| compound | space group | case | functional | remark | result |
|---|---|---|---|---|---|
| cubic GaP | - | Ru diffusing interstitially, path: the lowest for long-range travel, charge 0 | DFT-r2SCAN | not checked against measurements | activation energy for migration 0.84 eV; migration volume ΔV_m = ∂E_m/∂P 8.3 Å³; dE_m/dε for in-plane biaxial strain, (001) plane (ε > 0 in tension, min. over orientations) -55 meV/%; dE_m/dε for in-plane biaxial strain, (001) plane (ε > 0 in tension, max. over orientations) -47 meV/%; minimum strain derivative of the migration barrier over orientations, uniaxial stress along [110] (tensile strain positive) -44 meV/%; (∂E_m/∂ε)_max over orientations, uniaxial stress along [110], tension positive -10 meV/% |
| a parallel bilayer of WSi2N4 sliding from AbBcBbA BcCaCcB to AbBcBbA CaAbAaC stacking | - | at -4% biaxial strain, sites lettered from the bottom, anions in capitals | DFT (LDA) | the same calculation in r2SCAN+rVV10 missed its lab check | shear domain wall width (Frenkel-Kontorova model) 9.74 nm |
| the gas-phase protolysis Pt(MeCp)(CH3)I2 + HI → Pt(MeCp)I3 + CH4 | - | - | ωB97M-V//ωB97X-D3(BJ) | this method missed its lab check on transition metals' reaction enthalpies | Δ_rH(298 K) -81.4 kJ/mol; reaction Gibbs energy Δ_rG at 100 °C and 1 bar -76.7 kJ/mol; reaction Gibbs energy Δ_rG at 200 °C and 1 bar -74.7 kJ/mol; reaction Gibbs energy Δ_rG at 300 °C and 1 bar -72.6 kJ/mol; reaction Gibbs energy Δ_rG at 400 °C and 1 bar -70.2 kJ/mol |
| AbC BaC-stacked ZrSSe on PtSe2, with ZrSSe ordered S-Zr-Se from the bottom | - | sites lettered from the bottom, anions in capitals, strained to a common lattice | HSE06-D3(BJ) on r2SCAN+rVV10 geometries | not checked against measurements | potential step (top vacuum minus bottom vacuum) -11.8 mV |
| α-cristobalite SiO2(101) with 4.9 NH2 per nm² | - | etch step (*O)3Si(NH2) + H2O(g) → (*O)3Si(OH) + NH3(g) (H2O replacing NH2), 1.63 nm² cell | r2SCAN+rVV10 | not checked against measurements; a better way to the gas may need less; the surface is metastable, as it has a lower form | E_des of the gaseous product 0.29 eV |
| reaction Ir(CH2CHCHCH2)(Cp)* + O* → Ir(CH2CHCCH2)(Cp)* + OH* on Ir(111) precovered with 7.4 O per nm² | - | 1.61 nm² cell | r2SCAN+rVV10//rev-vdW-DF2 | the same calculation in rev-vdW-DF2 missed its lab check on clean surfaces' barriers; the barrier may be too high, as the path starts above the reactants' lowest state; a lower path, on which other bonds change too, may exist | ΔE‡ from the separately adsorbed reactants 1.67 eV |
| V_O near the SiO2/Si(111) interface | - | 0.6 Å into the amorphous SiO2 from interface 1, at a site bonded to 2 Si, Fermi level at the VBM of Si, against O2 molecules | HISS | one site in one model; not checked against measurements | formation energy of the defect with charge q = +2 6.20 eV; formation energy of the defect with charge q = +1 6.01 eV; formation energy of the defect with charge q = 0 5.41 eV |
| ferroelectric orthorhombic HfO2 | - | Y-Si pair (Y_Hf–Si_Hf), charge 0, spin 1/2, about C1 symmetry, nucleus: Hf with 7 O at 2.03 to 2.37 Å, 2.05 Å from the atom with the most spin | DFT-HSE06 | a lower, rearranged state exists; the electron may be partly the host's own | Voronoi spin population of the atom -0.007 electrons; integrated d spin density inside the atomic PAW sphere -0.008 electrons |
| Al(CH3)F2 on Pt(111) | - | - | detailed balance with unit sticking on optB88-vdW//rev-vdW-DF2 | the same calculation in rev-vdW-DF2 missed its lab check on binding energies; a bond is so stretched that an adsorbate may be little more than its pieces | log10 of the rate constant for desorption in s⁻¹ at 200 °C -1.1; log10 of the rate constant for desorption in s⁻¹ at 300 °C 2.0; log10 of the rate constant for desorption in s⁻¹ at 400 °C 4.2 |
| a Ga vacancy near the interface of pseudomorphic Al0.5Ga0.5N on GaN(0001) | - | 3.6 Å into the GaN from interface 1, the Ga face, (0001), of GaN against Al0.5Ga0.5N, at a site bonded to 4 N | TASK | one site in one model; the defect moves or rebonds away from this site; a broken-symmetry spin state; the same calculation in HSE06 missed its lab check | effective electron correlation energy, U_eff, of the defect in charge state +2 -0.76 eV; effective electron correlation energy, U_eff, of the defect in charge state +1 0.38 eV |
| β-ZrF4(100) with one ZrF4 adunit | - | reaction Zr* + 4 F* + 4 SiI4(g) → ZrI4(g) + 4 SiFI3(g) at the added Zr atom (originally bonded to 6 F), 1.54 nm² cell | r2SCAN+rVV10 | this method missed its lab check on which materials etch | ΔE_overall per atom removed 0.89 eV |
| In-Ga-Zn oxide (amorphous, 1:4:1 metal atomic ratio) | - | Ga atom (with a share of the trapped electrons; neighbours O at 1.91, 1.93, 1.93 and 2.32 Å; nearest metal Ga at 2.59 Å; 1.78 Å from the defect) at an O vacancy (charge 0; the missing O was bonded to 3 Ga and 1 Zn; nearest metals Ga at 1.4 Å, Ga at 1.8 Å, Ga at 2.4 Å, Zn at 2.5 Å and Ga at 3.7 Å) | r2SCAN ΔSCF | not checked against measurements; a learned potential made the glass | Ga 2p core-level shift (CLS) from the mean Ga binding energy in the pristine film -0.76 eV |
| Ru | P63/mmc | (0001) cleavage through a layer of substitutional Mn on Ru sites, 3.95 Mn per nm² or 1 per 4 primitive cells of the plane, neutral cell, cut between atomic planes 2.13 Å apart | RPBE on rescaled r2SCAN geometries | not checked against measurements | W_sep(with Mn) − W_sep(pure) per Mn atom for rigid cleavage -0.34 eV; rigid-block cohesive strength estimated at the separation of maximum traction in r2SCAN 33.0 GPa; relative change in cohesive strength vs. the pure crystal (estimated at the r2SCAN peak-stress separation) -5.4 % |
| gaseous RhCp | - | name: (cyclopentadienyl)rhodium | binary-encounter-Bethe (BEB) theory on G0W0 levels//ωB97X-D3(BJ) | not checked against measurements | total electron-impact ionization cross section at 50 eV 20.1 Å²; total electron-impact ionization cross section at 70 eV 20.8 Å²; total electron-impact ionization cross section at 100 eV 20.1 Å²; total electron-impact ionization cross section at 200 eV 15.9 Å²; total electron-impact ionization cross section at 500 eV 9.34 Å²; total electron-impact ionization cross section at 1000 eV 5.67 Å² |
| water-solvated [Hf(C6H10NO4)(OH)(H2O)2] complex | - | distorted capped trigonal prismatic, singlet, ligand bound by 2 alcohol O, 1 amine N and 1 carboxyl O; ligand, in any protonation state: bicinate | ωB97M-V/SMD//B3LYP-D4 with no outer waters | - | lowest Wiberg bond order from Hf to the ligand's alcohol O 0.68; highest Wiberg bond order from Hf to the ligand's alcohol O 0.80; Wiberg bond index (WBI) for Hf–O(carboxyl) 0.49; Wiberg bond index between Hf and the amine N of the ligand 0.29; WBI(Hf–OH) 0.73; minimum hafnium–water Wiberg bond index 0.28 |
| a free-standing (-111) film of 6 cation layers cut from monoclinic (P21/c) Hf0.5Zr0.5O2 | - | Hf and Zr in alternate planes, with 2 H2O taken up on each face, doped with 1 Si for Hf per 44 Å² cell, dopants in the middle layers | one-shot HSE06 on r2SCAN+rVV10 orbitals and geometries | not checked against measurements; sensitive to the arrangement of H; the k-mesh can miss a band edge | ionization potential, face with the higher vacuum level before doping 6.90 eV; vacuum level minus VBM at the face whose vacuum level was lower before doping 7.34 eV; EA, face with the higher undoped vacuum level 1.63 eV; electron affinity on the side that had the lower vacuum level in the undoped film 2.08 eV; calculated band-gap energy (counting any surface states) 5.26 eV |
| individual Ti adatom on Cu(110) at +1.5% (tensile) in-plane biaxial strain | - | - | r2SCAN+rVV10 | not checked against measurements; the adatom is metastable, as it's lower once it enters or rearranges the surface; a lower route may have been missed | adatom–surface atom exchange barrier, E_ex 0.315 eV |
| Si(110) with a monolayer of H (one on each outermost Si atom) | - | etch step (*Si)(*SiH)2Si(OCH3) + H2O(g) → (*Si)(*SiH)Si(OCH3)(OH) + *SiH2 (H2O breaking the Si-Si chain bond), 1.25 nm² cell | transition-state theory on rev-vdW-DF2//r2SCAN+rVV10 | r2SCAN+rVV10 missed its lab check on barriers | log₁₀ of the barrier-crossing rate (s⁻¹ per free site) from the gas phase at 25 °C and 1 Torr -26.6; log₁₀ of the barrier-crossing rate (s⁻¹ per free site) from the gas phase at 250 °C and 1 Torr -14.2; log₁₀ of the barrier-crossing rate (s⁻¹ per free site) from the gas phase at 600 °C and 1 Torr -7.5; log10 of the rate constant in s⁻¹ for passage from the adsorbed state through the TS at 25 °C -19.7 |
| Ge at the Cu(111)/α-quartz SiO2(0001) coincidence interface with O-terminated SiO2 | - | most stable site, one solute atom per 0.66 nm², matched at 4:1 surface cells, rotated by 0°, SiO2 strained by 2.8% and 2.8% | DFT-r2SCAN | an idealized interface, with no sites tried inside the SiO2 | r_min(Ge–O) measured from the solute 1.77 Å; r_min(Ge–Cu) measured from the solute 2.25 Å; QTAIM charge of the Ge solute 1.29 e; Ge solute Voronoi volume 12.7 Å³ |
| hexagonal BN | - | H-C pair (H_i–C_B), at the measured lattice, charge +1, spin 1/2, about C3v symmetry, nucleus: N with 3 B at 1.47 Å, 1.79 Å from the atom with the most spin | DFT-HSE06 | this charge is never the stable one | ¹⁴N principal hyperfine coupling constant (smallest in magnitude) 7.00 MHz; ¹⁴N HFC principal value A_ii (second largest in magnitude) 7.00 MHz; A(¹⁴N) principal value (largest in magnitude) 24.9 MHz; core polarisation term of the ¹⁴N isotropic HFCC -5.66 MHz |
| amorphous In-Zn mixed oxide with a molar In-to-Zn ratio of 1:3 | - | In atom (with a share of the trapped electrons; neighbours O at 2.14, 2.18, 2.26 and 2.41 Å; nearest metal In at 2.93 Å; 2.09 Å from the defect) at an O vacancy (charge 0; the missing O was bonded to 2 In and 1 Zn; nearest metals In at 2.0 Å, In at 2.1 Å, Zn at 2.6 Å, Zn at 2.8 Å and Zn at 3.4 Å) | LAK on r2SCAN geometries | such values missed their lab check, which had only other elements; a learned potential made the glass; it may ionize in a larger cell | ¹¹⁵In quadrupole coupling C_Q (eQV_zz/h) 178 MHz; η (EFG) 0.77 |
| O vacancy near the interface in ZrO2/SiO2/Si(001) | - | 0.8 Å into the amorphous SiO2 from interface 3, the second interface of SiO2 with ZrO2, at a site bonded to 1 Si + 2 Zr | HISS | one site in one model; a nearby site is lower; a lower state of another sort isn't counted; not converged with the cell's size; the same calculation in HSE06 missed its lab check | thermodynamic charge-state transition energy (+2/0) from the top of the silicon valence band 0.57 eV |
| ordered In0.25Al0.75P | P-43m | Si in an interstitial position (Si_i), an ordered alloy | G₀W₀@r2SCAN + r2SCAN relaxation energies | a lower state may be missing; the guest may have taken a host atom's site; an unsure finite-size correction; the host's gap may be too narrow; not converged with the cell's size; not checked against measurements | (4+/2+) defect level above the top of the valence band 0.70 eV |
| the first transition state in the aqueous oxidation of the Ge-Ge bond of GeH2(OH)-GeH3 (a cluster model of germanium) by H2SO5 | - | 3 further explicit waters, etchant at 1 mol/L, its parts already together, multistep oxidation; at this point: Ge-O forms | ωB97M-V/SMD//B3LYP-D4 | - | WBI of the Ge–Ge bond to the leaving group 0.98; IAO atomic charge at the Ge centre 0.66 e; intrinsic atomic orbital (IAO) charge of the departing germanium 0.31 e |